Computed values

[PBE] S2Se2TaW (space group P3m1, trigonal), 4/4 superlattice (remark: doubtful: it includes the strain energy of another functional's geometry): energy of formation = -0.8 eV/atom
[PBE] CoGePtSi (space group P4mm, tetragonal) (remark: doubtful: it includes the strain energy of another functional's geometry): energy of formation = -0.3 eV/atom
[PBE+D3(BJ)] MoS2Se2W (space group P3m1, trigonal), 4/4 superlattice: energy of formation = -0.8 eV/atom
[PBEsol] CsO (space group Immm, orthorhombic): energy of formation = -1.1 eV/atom; vs measured: formation enthalpy -120.5 kcal/mol for Cs2O2
[PBE] IrNiY (space group Pma2, orthorhombic), 2/2 superlattice (remark: doubtful: it includes the strain energy of another functional's geometry): energy of formation = -0.6 eV/atom
[PBEsol] Cd2MgTe4Zn (space group P222_1, orthorhombic), 2/2 superlattice: energy of formation = -0.5 eV/atom
[MACE-MPA-0 (machine-learned potential)] BaO6SrZr2 (space group Pmma, orthorhombic), 2/2 superlattice: energy of formation = -3.4 eV/atom
[MACE-MPA-0 (machine-learned potential)] H2NaO2Rb (space group Pm, monoclinic): energy of formation = -1.4 eV/atom